First-principles data

crystal, space group, method, remark, energy of mixing from Ti2V2Mn and Ti2V2Cu in the I4/mmm structure [meV/atom]
Ti6V6Mn2Cu, Fmmm, r²SCAN+rVV10, doubtful: it includes the strain energy of another functional's geometry, 4.962